Simulation summary

Crystal & Symmetry & Functional & Transverse speed of sound in a polycrystal [km/s] & Elastic Debye temperature [K] \\
\hline
aluminum rhodium fluoride AlRhF$_6$ & R$\bar{3}$ & vdW-DF & 3.177 & 458.7 \\